With transition-state theory on HSE06-D3(BJ)//r²SCAN+rVV10, we obtain for the reaction C4H9S* → C4H8 + S* + H* at a full inhibitor layer of butanethiol (bound by BuSH + OH* → C4H9S* + H2O; 3.3 per nm²) on amorphous HfO2 with 6.7 OH per nm² (1.19 nm² cell) (remark: r2SCAN+rVV10 missed its lab check on layers' densities and losses; one patch of a glass that a learned potential made; with estimated vibrations) a common logarithm of the forward-reaction rate coefficient in s⁻¹ at 250 °C of -7.7. Calculations on the reaction C2H5S* → C2H4 + S* + H* at a full inhibitor layer of ethanethiol (bound by EtSH + OH* → C2H5S* + H2O; 4.5 per nm²) on a-Al2O3 slab with 7.2 surface OH per nm² (1.11 nm² surface unit cell) with transition-state theory on HSE06-D3(BJ)//r²SCAN+rVV10 (remark: r2SCAN+rVV10 missed its lab check on layers' densities and losses; one patch of a glass that a learned potential made; the slab has a lower form; with estimated vibrations) yield a common logarithm of the forward-reaction rate coefficient in s⁻¹ at 250 °C of -9.7. Calculations on the reaction CHO2* → CHO* + O* at a full inhibitor layer of HCOOH (bound by HCOOH → CHO2* + ½ H2; 5.6 per nm²) on clean TiN (100) facet (1.78 nm² surface unit cell) with transition-state theory on rev-vdW-DF2//r²SCAN+rVV10 (remark: r2SCAN+rVV10 missed its lab check on layers' densities and losses; with estimated vibrations) yield a common logarithm of the forward-reaction rate coefficient in s⁻¹ at 250 °C of -9.8. With transition-state theory on rev-vdW-DF2//r²SCAN+rVV10, we obtain for the reaction C2H5S* → C2H5* + S* at a full inhibitor layer of ethanethiol (bound by EtSH → C2H5S* + ½ H2; 6.1 per nm²) on bare copper(111) (1.48 nm² surface unit cell) (remark: r2SCAN+rVV10 missed its lab check on layers' densities and losses; a higher saddle may lie on the way; a surface atom is also pulled from its site) a common logarithm of the forward-reaction rate coefficient in s⁻¹ at 250 °C of 2.6.